Simulation summary

Compound & Symmetry & Case & Theory & Remark & Result \\
\hline
WN (tungsten mononitride) & P6$_{3}$mc, #186 & (10$\bar{1}$0) surface plane, 10.1 Å thin film & PBE & - & mean distance to the nearest neighbour 1.994 Å; distance between the film's outermost nuclei 8.759 Å; shortest distance between two atoms 1.958 Å \\
2H-SnS2 & P-3m1 & sheet, 3 layers & PBE+D3(BJ) & - & mean distance to the nearest neighbour 2.583 Å; height between the outermost atoms 14.60 Å; mean spacing of the layers 5.818 Å \\
B1 cadmium(II) oxide & - & (110) surface plane, 10.0 Å thin film & PBEsol & - & mean distance to the nearest neighbour 2.270 Å; distance between the film's outermost nuclei 8.122 Å; shortest distance between two atoms 2.242 Å \\
In2Ga2AlP5 & R3m & (11-20) surface, 6.0 Å film & PBEsol & - & mean distance to the nearest neighbour 2.375 Å; distance between the film's outermost nuclei 4.640 Å; shortest distance between two atoms 2.313 Å \\
CuO (copper(II) oxide) & P4$_{2}$/mmc, #131 & (101) surface plane, 7.7 Å thin film & PBE & - & mean distance to the nearest neighbour 1.880 Å; distance between the film's outermost nuclei 6.203 Å; shortest distance between two atoms 1.842 Å \\
CoFeB & Pbcm, #57 & (010) surface plane, 5.0 Å thin film & PBE & - & mean distance to the nearest neighbour 1.973 Å; distance between the film's outermost nuclei 4.052 Å; shortest distance between two atoms 1.809 Å \\
Mo$_{2}$W$_{2}$Nb & Fmmm, #69 & (010) surface plane, 9.0 Å thin film & PBEsol & - & mean distance to the nearest neighbour 2.678 Å; distance between the film's outermost nuclei 6.810 Å; shortest distance between two atoms 2.657 Å \\
wurtzite indium(III) nitride & P6$_{3}$mc, #186 & (11$\bar{2}$0) surface plane, 5.4 Å thin film & PBE & - & mean distance to the nearest neighbour 2.114 Å; distance between the film's outermost nuclei 3.673 Å; shortest distance between two atoms 2.086 Å \\
InYSSe$_{2}$ & R3m, #160 & freestanding sheet, N = 2 layers & PBE+D3(BJ) & - & mean distance to the nearest neighbour 2.703 Å; height between the outermost atoms 15.60 Å; mean spacing of the layers 9.270 Å \\
NbSn2 & Fddd & (010) surface, 4.9 Å film & PBEsol & - & mean distance to the nearest neighbour 2.744 Å; distance between the film's outermost nuclei 3.207 Å; shortest distance between two atoms 2.538 Å \\
Al$_{5}$Ag$_{2}$Ni & Pmm2, #25 & (110) surface plane, 11.6 Å thin film & PBEsol & - & mean distance to the nearest neighbour 2.576 Å; distance between the film's outermost nuclei 9.737 Å; shortest distance between two atoms 2.392 Å \\
MnP (manganese phosphide) & Pnma, #62 & (100) surface plane, 10.3 Å thin film & PBEsol & - & mean distance to the nearest neighbour 2.252 Å; distance between the film's outermost nuclei 9.522 Å; shortest distance between two atoms 2.240 Å \\
WGeSi & - & (001)-oriented film, film thickness ca. 12 Å, Miller indices {110} in the underlying tetragonal lattice, Hf substitution at the outermost Ge positions & PBEsol & - & mean distance to the nearest neighbour 2.574 Å; height between the outermost atoms 10.59 Å; distance from a replaced site to the nearest atom of the rest of the film 2.736 Å \\
MoZrN$_{2}$ & P$\bar{6}$m2, #187 & (11$\bar{2}$0) surface plane, 4.4 Å thin film & PBEsol & - & mean distance to the nearest neighbour 2.085 Å; distance between the film's outermost nuclei 3.008 Å; shortest distance between two atoms 2.006 Å \\
LuNaO$_{2}$ & I4$_{1}$/amd, #141 & (001) surface plane, 5.0 Å thin film & PBE & - & mean distance to the nearest neighbour 2.171 Å; distance between the film's outermost nuclei 3.049 Å; shortest distance between two atoms 2.080 Å \\
Bi3SbTe6 & Pm & sheet, 1 layer & PBE+D3(BJ) & - & mean distance to the nearest neighbour 3.055 Å; height between the outermost atoms 7.559 Å; lattice constant a 4.318 Å; lattice constant b 7.487 Å \\
FeBC & P63mc & (10-10) surface, 4.7 Å film & PBE & - & mean distance to the nearest neighbour 1.686 Å; distance between the film's outermost nuclei 3.124 Å; shortest distance between two atoms 1.461 Å \\
MgCd2O3 & P3m1 & (11-20) surface, 8.7 Å film & PBE & - & mean distance to the nearest neighbour 2.053 Å; distance between the film's outermost nuclei 7.348 Å; shortest distance between two atoms 1.892 Å \\
GaInSeTe & R3m, #160 & freestanding sheet, N = 2 layers & PBE+D3(BJ) & - & mean distance to the nearest neighbour 2.635 Å; height between the outermost atoms 13.54 Å; mean spacing of the layers 8.305 Å \\
TiZrC$_{2}$ & R$\bar{3}$m, #166 & (11$\bar{2}$0) surface plane, 9.6 Å thin film & PBE & - & mean distance to the nearest neighbour 2.126 Å; distance between the film's outermost nuclei 7.957 Å; shortest distance between two atoms 2.039 Å \\
AlInTeSe & - & sheet & r2SCAN & - & mean distance to the nearest neighbour 2.568 Å; height between the outermost atoms 5.501 Å; lattice constant a 4.031 Å; lattice constant b 21.01 Å; mean distance from In to its 4 nearest neighbours 2.751 Å; mean distance from Al to its 4 nearest neighbours 2.580 Å \\
antifluorite magnesium stannide & Fm$\bar{3}$m, #225 & (110) surface plane, 11.9 Å thin film & PBEsol & - & mean distance to the nearest neighbour 2.885 Å; distance between the film's outermost nuclei 9.887 Å; shortest distance between two atoms 2.852 Å \\
In$_{4}$Se$_{3}$S & C2/m, #12 & freestanding sheet, N = 2 layers & r2SCAN+D3(BJ) & - & mean distance to the nearest neighbour 2.600 Å; height between the outermost atoms 13.73 Å; mean spacing of the layers 8.384 Å \\
NiZr$_{2}$ & I4/mcm, #140 & (101) surface plane, 10.0 Å thin film & PBEsol & - & mean distance to the nearest neighbour 2.608 Å; distance between the film's outermost nuclei 8.560 Å; shortest distance between two atoms 2.525 Å \\
BAlAsSb & R3m, #160 & (11$\bar{2}$0) surface plane, 5.8 Å thin film & PBEsol & - & mean distance to the nearest neighbour 2.128 Å; distance between the film's outermost nuclei 4.524 Å; shortest distance between two atoms 1.736 Å \\
MoWO$_{6}$ & Amm2, #38 & freestanding sheet, N = 2 layers & rev-vdW-DF2 & - & mean distance to the nearest neighbour 1.810 Å; height between the outermost atoms 13.64 Å; mean spacing of the layers 7.255 Å \\
Cu$_{2}$CoTi & Pmmm, #47 & (110) surface plane, 8.7 Å thin film & PBE & doubtful & mean distance to the nearest neighbour 2.413 Å; distance between the film's outermost nuclei 6.831 Å; shortest distance between two atoms 2.369 Å \\
WSi$_{3}$C$_{4}$ & P3m1, #156 & (11$\bar{2}$0) surface plane, 7.8 Å thin film & PBE & - & mean distance to the nearest neighbour 1.860 Å; distance between the film's outermost nuclei 6.571 Å; shortest distance between two atoms 1.762 Å \\
Cu$_{3}$Co & R$\bar{3}$m, #166 & (11$\bar{2}$0) surface plane, 7.5 Å thin film & PBEsol & - & mean distance to the nearest neighbour 2.405 Å; distance between the film's outermost nuclei 6.172 Å; shortest distance between two atoms 2.281 Å \\
In$_{2}$Sc$_{3}$N$_{5}$ & Immm, #71 & (010) surface plane, 9.2 Å thin film & PBE & - & mean distance to the nearest neighbour 2.241 Å; distance between the film's outermost nuclei 6.990 Å; shortest distance between two atoms 2.167 Å \\
Cs$_{2}$Se (caesium selenide) & Pnma, #62 & (001) surface plane, 10.7 Å thin film & r2SCAN & - & mean distance to the nearest neighbour 3.508 Å; distance between the film's outermost nuclei 9.168 Å; shortest distance between two atoms 3.468 Å \\
CuNiCo & P3m1, #156 & (11$\bar{2}$0) surface plane, 5.0 Å thin film & PBE & - & mean distance to the nearest neighbour 2.398 Å; distance between the film's outermost nuclei 3.733 Å; shortest distance between two atoms 2.357 Å \\